Calculated properties

## Zn at the Σ7 (321)[-111] symmetric tilt grain boundary in fcc Rh, one solute atom per 0.81 nm²
r2SCAN results
remark: only its sign was checked against measurements; the host has moments that may be an artifact
solute-induced change in the work of separation per solute atom in the Rice-Wang model, lowest-energy site on either fracture surface (negative = embrittling): -0.77 eV
ΔW_sep per unit area with the solute on its preferred fracture surface, at the most stable site: -0.15 J/m2

## initially adsorbate-free β-Si3N4(0001) surface in a rearranged configuration, carrying adsorbed Cl at 9.3/nm², lateral cell area of 1.50 nm²
r²SCAN+rVV10 results
remark: a rebuilt layer, which a real surface needn't reach
mean net atomic charge (Bader) before modification, surface Si that gains 1 added Cl neighbours: 3.10 e
mean Bader charge of surface Si bonded to 1 added Cl, after modification: 3.16 e
average backbond length to N before the modification for surface Si bound to 1 of the added Cl (intact backbonds only): 1.753 angstrom
mean d(Si–N) of intact back bonds, post-modification, surface Si with 1 added Cl: 1.740 angstrom